First-principles data

- third transition state of the Ge-O bond rupture mechanism in the wet etching of GeO2 by aqueous HF2⁻ (cluster model GeCl3-OGeH3), 3 further explicit waters, etchant at 1 mol/L, associative path; at this point: 2 H transfers: B3LYP-D4/C-PCM Ge-O distance (bond to the leaving group) 1.891 Å, magnitude of the imaginary frequency 603 cm-1
- a-InGaZnO4 at a low density of 5.24 g/cm³, In atom (bonded to 5 O; to 4 O without the defect; 3.43 Å from the defect) at an O vacancy (charge +2; the missing O was bonded to 3 In and 1 Zn; nearest metals In at 2.4 Å, In at 2.6 Å, Zn at 2.8 Å, In at 3.2 Å and Zn at 3.3 Å): HSE06 on r²SCAN geometries (remark: such values missed their lab check, which had only other elements; a learned potential made the glass; includes a lasting rearrangement of the glass; the sign means little, as η is near 1) quadrupole coupling C_Q of ¹¹⁵In 241 MHz
- the reaction HCOO* → CO2* + H* on Rh(111): r²SCAN+rVV10//rev-vdW-DF2 (remark: the same calculation in rev-vdW-DF2 missed its lab check; the slab's lower magnetic state isn't used) activation barrier from the adsorbed reactant 0.80 eV
- Mo(110) (clean surface), reaction [CH3O3S]* + MoCl5 → Cl* + [CH3O3S]MoCl4* at a full inhibitor layer of methanesulfonic acid (bound by MeSO3H → CH3SO3* + ½ H2; 5.9 per nm²), less one molecule per cell,, 1.54 nm² periodic slab, gas held at 10 Pa: transition-state theory on optB88-vdW//r²SCAN+rVV10 (remark: not checked against measurements; each molecule is taken to wait as the bound ion; from a constrained structure, not a true saddle; the reference layer relaxed to a lower form; the top may be a constrained point on the way into the layer; with estimated vibrations) log10 of the reverse rate constant in s⁻¹ (400 °C) 6.8
- amorphous 2:1:2 indium-gallium-zinc oxide, O atom (bonded to 1 In, 1 Ga and 1 Zn; 3.25 Å from the defect) at interstitial H (charge +1; as a hydroxyl; nearest metals In at 2.6 Å, Zn at 2.7 Å, In at 2.7 Å, In at 2.7 Å and In at 2.8 Å): LAK on r²SCAN geometries (remark: such values missed their lab check; a learned potential made the glass) quadrupole coupling C_Q of ¹⁷O -3.16 MHz
- Cl-covered Si(001)-2×1, strained by −1.5% in its plane, reaction H(g) + Cl* → HCl(g) (abstraction by a radical) at a surface Si atom, slab model with a 2.29 nm² lateral cell: transition-state theory on HSE06-D3(BJ)//r²SCAN+rVV10 with a ωB97M-V cluster correction (remark: r2SCAN+rVV10 missed its lab check on barriers) log10 of the rate of crossing the barrier in s⁻¹ (from the gas at 1 Torr, per free site, 400 °C) 1.8, log10 of the rate of crossing the barrier in s⁻¹ (from the gas at 1 Torr, per free site, 600 °C) 2.8, log10 of the rate of crossing the barrier in s⁻¹ (from the gas at 1 Torr, per free site, 800 °C) 3.4, log10 of the rate of crossing the barrier in s⁻¹ (from the gas at 1 Torr, per free site, 1000 °C) 3.8
- ZnO (P63mc) at a doping level of 1.2×10²¹ cm⁻³ (2.78% substitution of Zn by Zr), periodically repeated neutral dopants, lattice constants fixed at the undoped r2SCAN values, no SOC: LAK on r²SCAN geometries (remark: not checked against measurements) Fermi level above the conduction band edge (undoped host with as many electrons in jellium) 1.653 eV
- a-Ga-Zn-O (cation ratio Ga:Zn = 1:2), Zn atom (bonded to 4 O; 3.10 Å from the defect) at interstitial H (charge -1; as H on metal; nearest metals Zn at 1.7 Å, Zn at 1.7 Å, Zn at 2.8 Å, Ga at 2.8 Å and Zn at 3.1 Å): r2SCAN (remark: not checked against measurements; a learned potential made the glass; usually not the lowest form at this charge; without the cell's charged background, about 0.2 eV higher per unit of positive charge; with the core hole its sign may differ) initial-state Zn 1s binding-energy shift (relative to its element's mean in the defect-free film) -0.27 eV, initial-state Zn 1s binding-energy shift (relative to the same atom without the defect) -0.02 eV
- SiH2Br* → SiHBr* + H* on the Mo/Si-terminated (110) surface of tetragonal MoSi2: harmonic transition-state theory on optB88-vdW//rev-vdW-DF2 (remark: the same calculation in rev-vdW-DF2 missed its lab check on barriers; a lower path, on which other bonds change too, may exist; further bonds break past the saddle) log10 of the forward rate constant in s⁻¹ (200 °C) 6.8, log10 of the forward rate constant in s⁻¹ (300 °C) 7.8, log10 of the forward rate constant in s⁻¹ (400 °C) 8.5, log10 of the backward rate constant in s⁻¹ (300 °C, per site at unit coverages) 8.3
- 4H-SiC in P63mc, Fe on C's site, on the 2a site with 4 Si neighbours at a mean 1.89 Å: HSE06 distance from the Fe atom to its nearest neighbour, C (charge +3) 2.05 Å, displacement of the Fe atom from the lattice site (charge +3) 1.48 Å, distance from the Fe atom to its nearest neighbour, Si (charge +2) 2.16 Å, displacement of the Fe atom from the lattice site (charge +2) 1.01 Å, distance from the Fe atom to its nearest neighbour, Si (charge +1) 2.09 Å, displacement of the Fe atom from the lattice site (charge +1) 1.11 Å
- clean GaAs(001)-c(4×4)β, reaction Si2H6(g) → SiH3* + SiH3* (dissociative adsorption) at the two atoms of one dimer (bare As and bare As), the dimer is the middle one of its block, 1.28 nm² cell: transition-state theory on rev-vdW-DF2//r²SCAN+rVV10 (remark: r2SCAN+rVV10 missed its lab check on barriers) log10 of the rate of crossing the barrier in s⁻¹ (from the gas at 1 Torr, per free site, 400 °C) -8.7, log10 of the rate of crossing the barrier in s⁻¹ (from the gas at 1 Torr, per free site, 550 °C) -6.7, log10 of the rate of crossing the barrier in s⁻¹ (from the gas at 1 Torr, per free site, 700 °C) -5.3, log10 of the rate constant of crossing the barrier in s⁻¹ (from the adsorbed state, 400 °C) -0.7, log10 of the rate constant of crossing the barrier in s⁻¹ (from the adsorbed state, 550 °C) 1.6, log10 of the rate constant of crossing the barrier in s⁻¹ (from the adsorbed state, 700 °C) 3.2
- the gas-phase reaction SnCl3(NEtMe) → SnCl3 + NEtMe: CCSD(T)//PBE0-D3(BJ) (remark: not checked against measurements) bond dissociation enthalpy at 298 K 257.7 kJ/mol